Computed values

crystal, space group, functional, remark, formation energy referenced to the Cc phases of CdZn₂S₃ and CdMg₂S₃ [meV atom⁻¹]
monoclinic CdMgS₃Zn, Cc, DFT-LDA, doubtful: it includes the strain energy of another functional's geometry, 3.575